Pt2IrTe4 (R-3m) by r²SCAN+rVV10 => theoretical band-gap energy 0.0 eV